Calculated properties

formula & symmetry & case & functional & mean distance from Be to 3 N neighbours (for the defect's Be) [Å] & net spin moment [μB] \\
\hline
wurtzite GaN & P63mc & Be on Ga's site next to S on N's site, charge 0, Cs symmetry & DFT (r2SCAN) & 1.756 & 0 \\